{"compound": "Sc₂AlSi₂", "space_group": "P4/mbm", "method": "r2SCAN", "formation energy [eV/atom]": -0.76}
{"compound": "Pb₂MgSnS₄", "space_group": "Pmm2", "method": "r2SCAN", "formation energy [eV/atom]": -0.81}
{"compound": "TaPt₂SeS₄Te", "space_group": "Cm", "method": "LDA", "remark": "doubtful: it includes the strain energy of another functional's geometry", "formation energy [eV/atom]": -0.57}
{"compound": "Na2ScBiS4", "space_group": "P2/m", "method": "MACE-MPA-0 (machine-learned potential)", "formation energy [eV/atom]": -1.24}